Task: estimate the PBEsol result for Si: the Si(001) surface with 1 Cl, 1 Ge and 3 H added, structure 71a776.
Answer: E − E_start -2.88 eV

Q: What does PBEsol give for HfO2: monoclinic HfO2 with 2 Al and 2 H added, and 2 Hf and 1 O removed, in charge state +2, structure 42f2a7?
A: The E − E_start is 0.07 eV.